Calculated properties

Formula & Space group & Case & Method & Remark & Result \\
\hline
hydrogenated amorphous silicon carbonitride (SiCN:H) with 39% H (modelled as Si36N22C28H54) & - & reaction Si-H + H2S → Si-SH + H2 of one molecule with one Si-H bond, at one 1.5 Å bond picked as typical, with the attacked Si bonded to 1 H, 1 N and 2 C, and the leaving H to 1 Si & r²SCAN+rVV10 & this method missed its lab check on reaction energies; the glass is a bond-switching model & reaction energy (relative to the gas-phase molecule and pristine glass, by-product in the gas phase, negative if exothermic) -0.62 eV \\
CH$_2$CHC on Ru(10$\bar{1}$5) & - & - & r²SCAN+rVV10//rev-vdW-DF2 & the same calculation in rev-vdW-DF2 missed its lab check & formation energy referenced to gas-phase CH$_4$ and H$_2$ 1.86 eV \\
monoclinic HfO2 & P21/c & Re on Hf's site, net spin 1 μB at charge -4 and 0 μB at charge -5 & HISS & an unsure charge correction; such values missed their lab check & Franck–Condon relaxation energy in charge state -4 after a vertical transition from charge state -5 0.88 eV; Huang–Rhys factor in charge state -4, starting from the geometry of charge state -5 24; effective mode energy in charge state -4, one-dimensional -4/-5 configuration coordinate 30 meV; Franck–Condon relaxation energy in charge state -5 after a vertical transition from charge state -4 0.84 eV; Huang–Rhys factor in charge state -5, starting from the geometry of charge state -4 22; effective mode energy in charge state -5, one-dimensional -4/-5 configuration coordinate 29 meV \\
vacancy on an O site in a stack of m-HfO$_2$(010) with TiN(001) electrodes on both sides & - & distance to the outermost electrode plane 2.0 Å, interface 1, neighbours: 3 Hf, 1 Ti, sheet density 9.4×10¹³ cm⁻² & DFT-PBEsol & one site in one model; not checked against measurements & formation energy with the electron reservoir at the electrode Fermi level and O$_2$ molecules as the atomic reservoir 5.48 eV; energy of O uptake by the electrode from this site onto an interior N site, the N relocating towards or into the interface (negative when downhill) 5.43 eV; scavenging energy for moving this site's O into an existing N vacancy in the electrode (negative = favourable) 1.23 eV; ΔE(O: this site → nearer interface), negative if favorable -0.01 eV \\